DFT results

monoclinic Ca8Au2Bi (C2/m) | r2SCAN | N_3d(EF) of Ca in states/(eV·Ca atom) 0.44 | N_5d(EF) of Au in states/(eV·Au atom) 0.036 | N_6s(EF) of Bi in states/(eV·Bi atom) 0.018 | N_6p(EF) of Bi in states/(eV·Bi atom) 0.13